Calculated properties

Within WC, trigonal Sc₃AgIr₂ (P3̄m1, trigonal) (remark: doubtful: it includes the strain energy of another functional's geometry) is found to have an energy of mixing ΔE_mix (reference states: ScIr and ScAg, both in space group Pm3̄m) of -8.708 meV/atom.
Y3Zr3SbAs5 (Cm) was studied in GGA-PBEsol, where its vL (polycrystal) equals 5.183 km/s, its vt (polycrystal) equals 2.928 km/s and its θD from the mean sound velocity equals 344.8 K.
trigonal Hg₄Si₃GeTe₄ (P3m1, trigonal) was studied in HSE06 hybrid DFT, where its calculated band gap Eg equals 0.00 eV.
rhombohedral Sr₂Ca (R3̄m, rhombohedral) was studied in HISS, where its V/N equals 54.0 Å³ per atom.
Within Stillinger-Weber (force field), zinc-blende ZnS (F-43m) (+4.5% shear strain between [110] and [001]) is found to have a total energy per atom referenced to zero strain of 3.191 meV/atom and a shear component of the stress tensor of 1.233 GPa.
tetragonal Ta₄TiW₅ (P4/mmm, tetragonal) was studied in r2SCAN meta-GGA, where its lowest zone-centre optic mode frequency (negative when imaginary) equals 37.60 cm⁻¹.
GaAl3As3Sb (P3m1) was studied in vdW-DF3-opt1 (remark: doubtful: it includes the strain energy of another functional's geometry), where its enthalpy of formation equals -0.34 eV/atom.
TiMg2 (P6/mmm) was studied in BEEF-vdW, where its bulk elastic modulus equals 57 GPa.
trigonal Hf₂N₂Se (P3̄m1, trigonal) was studied in PET-OMat-S (machine-learned potential), where its enthalpy of formation equals -1.71 eV/atom.
rhombohedral Mg₂CdZnS₄ (R3m, rhombohedral) was studied in GW (G0W0 from HSE06), where its calculated smallest valence-to-conduction band gap at the same k-point equals 2.780 eV.
Within r2SCAN meta-GGA, rhombohedral Ni₂PtAg₃Bi₆ (R3̄, rhombohedral) ((0001)-plane biaxial strain: -0.5%) is found to have a lattice strain Δd/d0 of the (0001) planes of 0.583 %.
tetragonal TaVCu₆Zn₄ (I4/mmm, tetragonal) (at 10 GPa) was studied in HSE06 hybrid DFT (remark: doubtful: it relaxed to a cell whose proportions differ from the given one's by over 8%), where its calculated band gap Eg equals 0.00 eV.